CrBiO3 (Pnma)
functional: r2SCAN+U
crystal density: 8.80 g cm⁻³
energy above the lowest-energy combination of other phases: 20 meV per atom
lab value: CrBiO3 (perovskite, C2/c): density 8.715 g/cm³ (from unit-cell volume)

Fe3Ge (Pm-3m), (111) surface
functional: r²SCAN
remark: on (111), next to Fe
r2SCAN E_act for H2O_ads dissociation: 0.78 eV
energy barrier for dissociating gaseous H2O on the surface (r²SCAN): 0.45 eV
r2SCAN final-state (FS) energy of H2O split into neighbouring adsorbates: -1.31 eV
r2SCAN transition-state energy for H2O dissociation: 0.448 eV